compound	functional	remark	result
P-6m2 WC(10-10) on I4/mcm Zr2Si(001)	r2SCAN+rVV10	-	work of separation 4.83 J/m²; shortest distance across 2.28 Å; contact potential 1.25 eV
C2/m SrBi2O4(100) on Pn-3m Cu2O(110)	r2SCAN+rVV10	-	work of separation 0.948 J/m²; shortest distance across 1.89 Å; interface dipole -1.66 eV
I4/mmm Ca2ZnN2(001) on P-3m1 CaMg2N2(0001)	r2SCAN+rVV10	-	work of separation 0.840 J/m²; shortest distance across 2.18 Å; interface dipole -1.09 eV
Fd-3m CoAl2O4(100) on I4/mmm Sr3Ti2O7(001)	r2SCAN+rVV10	-	work of separation 1.77 J/m²; shortest distance across 1.79 Å; interface dipole 3.48 eV
bcc Li(100) on top of tetragonal Mn3Ga(100), lattice match 4	r2SCAN+rVV10	-	work of separation 1.82 J/m²; shortest distance across 2.62 Å; contact potential -1.42 eV
Fm-3m KF(100) on Cmcm Ta3N5(110)	r2SCAN+rVV10	-	work of separation 0.715 J/m²; shortest distance across 2.08 Å; interface dipole -2.65 eV
hexagonal V2AlC(0001) on top of tetragonal Ga2Te5(121)	r2SCAN+rVV10	this method failed a lab check: work of separation	work of separation 3.20 J/m²
Pm-3m YMg(100) on Fm-3m CaO(100)	r2SCAN+rVV10	this method failed a lab check: work of separation	work of separation 0.756 J/m²
P6/mmm YSi2(11-20) on Fm-3m Co2FeAl(111)	r2SCAN+rVV10	-	work of separation 4.08 J/m²; shortest distance across 2.22 Å; contact potential -0.239 eV
cubic VN(100) on top of monoclinic MoO2(100), lattice match 4	r2SCAN+rVV10	-	work of separation 1.68 J/m²; shortest distance across 1.97 Å; contact potential -0.513 eV
zinc-blende BeTe(110) on top of rhombohedral BaTiO3(11-20), lattice match 2	r2SCAN+rVV10	-	work of separation 1.07 J/m²; shortest distance across 1.54 Å; interface dipole 1.63 eV
cubic TiN(100) on top of hexagonal MoSe2(0001), lattice match 2	r2SCAN+rVV10	this method failed a lab check: work of separation	work of separation 0.777 J/m²
Fm-3m KBr(110) on P-3m1 CaZn2P2(10-11)	r2SCAN+rVV10	-	work of separation 0.406 J/m²; shortest distance across 2.66 Å; interface dipole -1.07 eV
cubic VH2(111) on top of rhombohedral InF3(0001)	r2SCAN+rVV10	this method failed a lab check: work of separation	work of separation 0.581 J/m²
trigonal La2O3(01-11) on top of tetragonal La2O2Te(101)	r2SCAN+rVV10	-	work of separation 1.19 J/m²; shortest distance across 2.40 Å; interface dipole 0.254 eV
SiO2(101) (P41212) on top of trigonal BaMg2Sb2(0001)	r2SCAN+rVV10	-	work of separation 1.99 J/m²; shortest distance across 1.95 Å; interface dipole 2.42 eV